Simulation summary

[rev-vdW-DF2 on r2SCAN+rVV10 geometries] vitreous GeSe, one He atom, at one cell's bottleneck, in a ring of 11 Ge and 5 Se atoms, centred 2.15 Å from the nearest atom of the undisturbed glass, closest contact He to Se 2.54 Å (remark: not checked against measurements; a learned potential made the glass): Ea for permeation (highest transition state on the easiest route through the glass vs. the free gas) = 0.69 eV, percolation barrier for diffusion through the glass, measured from the deepest site = 0.62 eV
[r2SCAN+rVV10] Si₄₀O₇₀ model of amorphous SiOₓ with x = 1.75, one HF molecule, at one cell's bottleneck, in a ring of 8 Si and 7 O atoms, centred 2.48 Å from the nearest atom of the undisturbed glass, closest contact H to O 1.66 Å (remark: not checked against measurements; the glass is a bond-switching model): Ea for permeation (highest transition state on the easiest route through the glass vs. the free gas) = -0.20 eV, percolation barrier for diffusion through the glass, measured from the deepest site = 0.35 eV, zero-point contribution to the permeation barrier = 0.08 eV
[r2SCAN+rVV10] amorphous MgSiO3, one H2O molecule, at one cell's bottleneck, in a ring of 1 Mg, 5 Si and 6 O atoms, centred 1.23 Å from the nearest atom of the undisturbed glass, closest contact H to O 1.51 Å (remark: not checked against measurements; a learned potential made the glass; bonds of the glass change; for the intact gas, which may also react with the glass; one of the path's saddles is unconfirmed, so the barrier may be too low; a lower path may be missing): Ea for permeation (highest transition state on the easiest route through the glass vs. the free gas) = 0.94 eV, percolation barrier for diffusion through the glass, measured from the deepest site = 2.52 eV, zero-point contribution to the permeation barrier = 0.12 eV
[r2SCAN on r2SCAN+rVV10 geometries] amorphous Al2SiO5, one Ne atom, at one cell's bottleneck, in a ring of 2 Al, 3 Si and 5 O atoms, centred 1.62 Å from the nearest atom of the undisturbed glass, closest contact Ne to O 2.20 Å (remark: not checked against measurements; a learned potential made the glass): Ea for permeation (highest transition state on the easiest route through the glass vs. the free gas) = 1.77 eV, percolation barrier for diffusion through the glass, measured from the deepest site = 1.62 eV
[rev-vdW-DF2 on r2SCAN+rVV10 geometries] vitreous HfAl₂O₅, one Ar atom, at one cell's bottleneck, in a ring of 4 Al, 1 Hf and 5 O atoms, centred 0.97 Å from the nearest atom of the undisturbed glass, closest contact Ar to Al 2.41 Å (remark: not checked against measurements; a learned potential made the glass; bonds of the glass change; a lower path may be missing): Ea for permeation (highest transition state on the easiest route through the glass vs. the free gas) = 5.33 eV, percolation barrier for diffusion through the glass, measured from the deepest site = 3.95 eV
[PBE0-D3(BJ) on r2SCAN+rVV10 geometries] borophosphosilicate glass with three B and two P to 14 Si (modelled as Si28B6P4O75), one N2 molecule, at one cell's bottleneck, in a ring of 5 Si, 3 B, 2 P and 10 O atoms, centred 1.99 Å from the nearest atom of the undisturbed glass, closest contact N to B 2.56 Å (remark: not checked against measurements; the glass is a bond-switching model): Ea for permeation (highest transition state on the easiest route through the glass vs. the free gas) = 0.97 eV, percolation barrier for diffusion through the glass, measured from the deepest site = 1.18 eV
[PBE0-D3(BJ) on r2SCAN+rVV10 geometries] vitreous Ta₃N₅, one Ar atom, at one cell's bottleneck, in a ring of 5 Ta and 5 N atoms, centred 0.77 Å from the nearest atom of the undisturbed glass, closest contact Ar to N 2.65 Å (remark: not checked against measurements; a learned potential made the glass; bonds of the glass change; a lower path may be missing): Ea for permeation (highest transition state on the easiest route through the glass vs. the free gas) = 6.68 eV, percolation barrier for diffusion through the glass, measured from the deepest site = 5.39 eV
[r2SCAN on r2SCAN+rVV10 geometries] amorphous La2Si2O7, one H2O molecule (remark: not checked against measurements; a learned potential made the glass; for the intact gas, which may also react with the glass; in some cells what the saddle joins is unconfirmed, or the barrier is only a lower bound for its path, or a lower path may be missing): median Ea for permeation (highest transition state on the easiest route through the glass vs. the free gas, n = 5 cells) = 0.97 eV
[r2SCAN on r2SCAN+rVV10 geometries] vitreous TiSi₂O₆, one NO molecule, at one cell's bottleneck, in a ring of 3 Ti, 4 Si and 7 O atoms, centred 1.97 Å from the nearest atom of the undisturbed glass, closest contact N to O 2.40 Å (remark: not checked against measurements; a learned potential made the glass; the search can miss sites where the gas takes an electron or reacts): Ea for permeation (highest transition state on the easiest route through the glass vs. the free gas) = 0.79 eV, percolation barrier for diffusion through the glass, measured from the deepest site = 1.02 eV
[r2SCAN+rVV10] vitreous GeS₂, one triplet O2 molecule, at one cell's bottleneck, centred 2.62 Å from the nearest atom of the undisturbed glass, closest contact O to S 2.84 Å (remark: not checked against measurements; a learned potential made the glass; the search can miss sites where the gas takes an electron or reacts; the top is approximate, as no saddle converged): Ea for permeation (highest transition state on the easiest route through the glass vs. the free gas) = 0.23 eV, percolation barrier for diffusion through the glass, measured from the deepest site = 0.51 eV, zero-point contribution to the permeation barrier = 0.03 eV
[r2SCAN on r2SCAN+rVV10 geometries] amorphous Al3O3N, one N2 molecule, at one cell's bottleneck, in a ring of 5 Al, 1 N and 4 O atoms, centred 1.27 Å from the nearest atom of the undisturbed glass, closest contact N to Al 2.04 Å (remark: not checked against measurements; a learned potential made the glass; bonds of the glass change; for the intact gas, which may also react with the glass; the gas is partly an ion, which semilocal DFT favours; one of the path's saddles is unconfirmed, so the barrier may be too low; a lower path may be missing): Ea for permeation (highest transition state on the easiest route through the glass vs. the free gas) = 5.63 eV, percolation barrier for diffusion through the glass, measured from the deepest site = 3.03 eV
[r2SCAN+rVV10] silicon-rich hydrogenated amorphous silicon nitride (SiN:H) with 13% H (modelled as Si52N56H16), one N2 molecule, at one cell's bottleneck, in a ring of 6 Si and 3 N atoms, centred 1.44 Å from the nearest atom of the undisturbed glass, closest contact N to N 2.18 Å (remark: not checked against measurements; the glass is a bond-switching model; for the intact gas, which may also react with the glass; the gas is partly an ion, which semilocal DFT favours): Ea for permeation (highest transition state on the easiest route through the glass vs. the free gas) = 4.75 eV, percolation barrier for diffusion through the glass, measured from the deepest site = 4.48 eV, zero-point contribution to the permeation barrier = 0.06 eV
[rev-vdW-DF2 on r2SCAN+rVV10 geometries] vitreous CaMgSi₂O₆, one Ar atom, at one cell's bottleneck, in a ring of 2 Ca, 3 Si and 5 O atoms, centred 1.09 Å from the nearest atom of the undisturbed glass, closest contact Ar to O 2.67 Å (remark: not checked against measurements; a learned potential made the glass; bonds of the glass change; a lower path may be missing): Ea for permeation (highest transition state on the easiest route through the glass vs. the free gas) = 3.56 eV, percolation barrier for diffusion through the glass, measured from the deepest site = 2.66 eV
[rev-vdW-DF2 on r2SCAN+rVV10 geometries] vitreous GeSe₂, one CH4 molecule, at one cell's bottleneck, centred 2.25 Å from the nearest atom of the undisturbed glass, closest contact H to Se 2.77 Å (remark: not checked against measurements; a learned potential made the glass): Ea for permeation (highest transition state on the easiest route through the glass vs. the free gas) = 0.60 eV, percolation barrier for diffusion through the glass, measured from the deepest site = 0.89 eV
[r2SCAN+rVV10] vitreous Sc₂O₃, one Kr atom, at one cell's bottleneck, in a ring of 5 Sc and 5 O atoms, centred 1.99 Å from the nearest atom of the undisturbed glass, closest contact Kr to O 2.43 Å (remark: not checked against measurements; a learned potential made the glass; bonds of the glass change; a lower path may be missing): Ea for permeation (highest transition state on the easiest route through the glass vs. the free gas) = 5.64 eV, percolation barrier for diffusion through the glass, measured from the deepest site = 2.98 eV, zero-point contribution to the permeation barrier = 0.03 eV
[r2SCAN+rVV10] vitreous Hf₂Si₂O₅N₂, one He atom, at one cell's bottleneck, in a ring of 2 Hf, 6 Si, 1 N and 7 O atoms, centred 1.97 Å from the nearest atom of the undisturbed glass, closest contact He to O 2.19 Å (remark: not checked against measurements; a learned potential made the glass): Ea for permeation (highest transition state on the easiest route through the glass vs. the free gas) = 0.60 eV, percolation barrier for diffusion through the glass, measured from the deepest site = 0.63 eV, zero-point contribution to the permeation barrier = 0.06 eV